DFT results

Task: estimate the DFT-LDA result for ScIrSi<sub>3</sub> [I4mm].
Answer: density of states within about 0.2 eV of the Fermi energy 0.327 states/eV per atom

Q: What does rSCAN give for a (001) slab of Co<sub>3</sub>Se<sub>4</sub> (tricobalt tetraselenide) [C2/m] (10.6 Å film)?
A: The density of states within about 0.2 eV of the Fermi energy is 0.556 states/eV per atom, the DOS spin polarization near E<sub>F</sub> is -1.69 % and the maximum spin magnetic moment on a single atom is 1.354 μB.

Q: What does GGA-PBE give for a nanosheet of TaAsCl [R3m] (1 layer)?
A: The density of states within about 0.2 eV of the Fermi energy is 0.491 states/eV per atom.

Task: estimate the r²SCAN+rVV10 result for the (100) surface of Ti2CSi [Pmn21] (6.0 Å film).
Answer: density of states within about 0.2 eV of the Fermi energy 0.336 states/eV per atom

Q: What does PBEsol+D3(BJ) give for K2Ge2CS [P3m1]?
A: The density of states within about 0.2 eV of the Fermi energy is 0.707 states/eV per atom.

Q: What does r2SCAN meta-GGA give for Na<sub>6</sub>ZnSn<sub>2</sub> (010) [C2/m] (8.1 Å film)?
A: The density of states within about 0.2 eV of the Fermi energy is 0.361 states/eV per atom.

Task: estimate the GGA-PBE result for the (10-10) surface of WCu5 [P6322] (3.9 Å film).
Answer: density of states within about 0.2 eV of the Fermi energy 0.573 states/eV per atom

Task: estimate the GGA-PBE result for Ni<sub>3</sub>Sn (100) [Pmmn] (8.6 Å film) (remark: doubtful).
Answer: density of states within about 0.2 eV of the Fermi energy 1.020 states/eV per atom

Task: estimate the DFT-LDA result for the (001) surface of B20 MnSi [P213] (8.9 Å film).
Answer: density of states within about 0.2 eV of the Fermi energy 0.708 states/eV per atom, DOS spin polarization near E<sub>F</sub> -25.47 % and maximum spin magnetic moment on a single atom 2.429 μB

Q: What does PBEsol+SOC give for ScNb (11-20) [P-6m2] (7.7 Å film)?
A: The density of states within about 0.2 eV of the Fermi energy is 1.582 states/eV per atom.

Task: estimate the r2SCAN meta-GGA result for TaNbN<sub>2</sub> (11-20) [P-6m2] (4.4 Å film).
Answer: density of states within about 0.2 eV of the Fermi energy 0.756 states/eV per atom

Q: What does GGA-PBEsol give for MgSb<sub>2</sub> (010) [P2<sub>1</sub>/m] (6.1 Å film)?
A: The density of states within about 0.2 eV of the Fermi energy is 0.350 states/eV per atom.

Q: What does DFT-LDA give for bcc iron (110) [Im-3m] (5.9 Å film)?
A: The density of states within about 0.2 eV of the Fermi energy is 1.183 states/eV per atom, the DOS spin polarization near E<sub>F</sub> is -18.71 % and the maximum spin magnetic moment on a single atom is 2.594 μB.

Q: What does GGA-PBEsol give for PdAuSn8 [C222] (remark: doubtful)?
A: The density of states within about 0.2 eV of the Fermi energy is 0.421 states/eV per atom.

Task: estimate the r²SCAN+rVV10 result for the (111) surface of vacancy-ordered double perovskite Rb2WCl6 [Fm-3m] (17.0 Å film).
Answer: density of states within about 0.2 eV of the Fermi energy 1.238 states/eV per atom

Q: What does GGA-PBEsol give for Ga<sub>2</sub>SbBi [R3m] (remark: doubtful)?
A: The density of states within about 0.2 eV of the Fermi energy is 0.071 states/eV per atom.

Q: What does GGA-PBE give for Ta<sub>2</sub>NbC<sub>3</sub> [I4/mmm]?
A: The density of states within about 0.2 eV of the Fermi energy is 0.287 states/eV per atom, the G<sub>Hill</sub> is 205.7 GPa, the isotropic Young's modulus in the Voigt–Reuss–Hill (VRH) scheme is 507.1 GPa, the C11 is 589.0 GPa, the C12 is 253.1 GPa and the C13 is 118.6 GPa.

Task: estimate the r2SCAN meta-GGA result for RhAl<sub>3</sub> (110) [P4/mmm] (6.1 Å film).
Answer: density of states within about 0.2 eV of the Fermi energy 0.627 states/eV per atom

Task: estimate the vdW-DF-cx result for the (110) surface of B2 HfRu [Pm-3m] (13.6 Å film).
Answer: density of states within about 0.2 eV of the Fermi energy 0.533 states/eV per atom

Q: What does GGA-PBEsol give for hcp hafnium (10-10) (8.2 Å film)?
A: The density of states within about 0.2 eV of the Fermi energy is 1.285 states/eV per atom.

Task: estimate the GGA-PBE result for AgCoNiAl<sub>3</sub> [P3m1].
Answer: density of states within about 0.2 eV of the Fermi energy 0.457 states/eV per atom

Q: What does GGA-PBE give for TiTaGe<sub>2</sub> (010) [Amm2] (4.5 Å film)?
A: The density of states within about 0.2 eV of the Fermi energy is 0.985 states/eV per atom.

Q: What does vdW-DF give for the (11-20) surface of NiCo2SiGe [P-6m2] (7.6 Å film)?
A: The density of states within about 0.2 eV of the Fermi energy is 1.086 states/eV per atom.

Task: estimate the GGA-PBE result for the (11-20) surface of LaY [P3m1] (3.7 Å film).
Answer: density of states within about 0.2 eV of the Fermi energy 2.635 states/eV per atom

Q: What does GGA-PBE give for NaLaAg<sub>2</sub>Zn<sub>2</sub> [Cm]?
A: The density of states within about 0.2 eV of the Fermi energy is 0.607 states/eV per atom.

Q: What does GGA-PBEsol give for NbCo<sub>2</sub>Al [P4/mmm]?
A: The density of states within about 0.2 eV of the Fermi energy is 0.736 states/eV per atom and the average v<sub>F</sub> is 3.840 10⁵ m/s.

Q: What does PBE+D3(BJ) give for a nanosheet of FeS (iron(II) sulfide) [P4/nmm] (5 layers) (remark: doubtful)?
A: The density of states within about 0.2 eV of the Fermi energy is 0.515 states/eV per atom.

Q: What does DFT-LDA give for the (001) surface of RuCoAl2 [P21] (4.7 Å film)?
A: The density of states within about 0.2 eV of the Fermi energy is 1.146 states/eV per atom.

Task: estimate the AM05 result for TaTiB<sub>2</sub> (10-10) [R-3m] (3.7 Å film).
Answer: density of states within about 0.2 eV of the Fermi energy 0.638 states/eV per atom

Task: estimate the PBE+D3(BJ) result for a (010) slab of Ag<sub>3</sub>O<sub>4</sub> (silver(II,III) oxide) [P2<sub>1</sub>/c] (9.2 Å film).
Answer: density of states within about 0.2 eV of the Fermi energy 0.601 states/eV per atom

Task: estimate the DFT-LDA result for Heusler TiCo<sub>2</sub>Sn (110) (4.3 Å film).
Answer: density of states within about 0.2 eV of the Fermi energy 0.979 states/eV per atom and maximum spin magnetic moment on a single atom 0.000 μB

Task: estimate the LDA (VWN) result for O1-CoO2 [P-3m1] (remark: doubtful: the pseudopotential, basis or grid may have caused an error).
Answer: density of states within about 0.2 eV of the Fermi energy 0.873 states/eV per atom, DOS spin polarization near E<sub>F</sub> -50.85 % and maximum spin magnetic moment on a single atom 0.602 μB